Computed values

Compound & Space group & Functional & Result & experimental value \\
\hline
Th3RhAl3Si2 & P-62m & PBEsol & phonon-limited electrical resistivity at 300 K in the lowest-resistivity direction 41.82 micro-ohm cm; resistivity anisotropy ρ$_{max}$/ρ$_{min}$ 1.31; electron-phonon resistivity at 77 K in the Ziman approximation 7.94 micro-ohm cm; temperature coefficient of resistivity (TCR) due to electron-phonon scattering at 300 K 0.365 % per K; τ$_{Drude}$(300 K) 10.0 fs; plasma frequency (PBEsol) 3.13 eV & - \\
LiSrAuSbAs & P4/nmm & PBE & formation energy per atom -0.7 eV atom⁻¹ & - \\
MgPt2Ga & P4/mmm & r²SCAN, for the best-conducting or the mean polarisation & first plasmon energy E$_p$ (best-conducting or mean polarisation) 18.01 eV & - \\
BaSiZn & P6$_3$/mmc & r2SCAN & net spin moment 0.0 Bohr magnetons per atom & - \\
rhombohedral dibismuth tritelluride & R$\bar{3}$m & r2SCAN & electron effective mass 0.17 mₑ & electron mass = 0.58 m_e (tetradymite, density-of-states) \\
S$_3$TaTeTl$_3$ & R3m & r²SCAN+rVV10 & formation energy per atom -0.7 eV atom⁻¹ & - \\
CrSe$_2$Tl & P$\bar{3}$m1 & r²SCAN+rVV10 & formation energy per atom -0.7 eV atom⁻¹ & - \\
YCd2AuS4 & P-3m1 & r²SCAN+rVV10 & formation energy per atom -1.1 eV atom⁻¹ & - \\
tetragonal bismuthyl bromide & - & an optimally tuned hybrid (PBE-based, with a spin-orbit correction) & calculated energy difference ΔE$_g$ between the smallest direct and fundamental band gaps using the optimally tuned (OT) hybrid 0.24 eV & - \\
Ir$_3$Pa$_3$Sb$_4$ & I$\bar{4}$3d & r2SCAN & net spin moment 0.0 Bohr magnetons per atom & - \\
cesium tetrahydroborate (CsBH$_4$) & F$\bar{4}$3m & HSE06 & calculated min. direct gap 6.91 eV & - \\
FeLi$_3$MoO$_5$ & P$\bar{1}$ & r²SCAN+U & net spin moment 0.0 Bohr magnetons per atom & - \\
BiBr$_2$LaO$_2$ & P2$_1$/m & r²SCAN, of the electrons alone, at long wavelengths & birefringence Δn 0.197; refractive index 2.211 & - \\
AsLiO$_5$Th$_3$ & P4/nmm & r2SCAN & volume per atom 16 Å^3/atom & - \\
ScMgZr2 & P3m1 & r2SCAN & highest magnetic moment on any atom 0.39 μB; volume magnetization μ$_{0M}$ 0.00 T; absolute spin polarisation at the Fermi level 0.0 %; energy change from FM to the most stable non-FM ordering -1 meV per magnetic atom & - \\
BaSSeSr & R3m & a fit to the RPA's screening (on r²SCAN's bands) & range-separation parameter 1.21 Å⁻¹ & - \\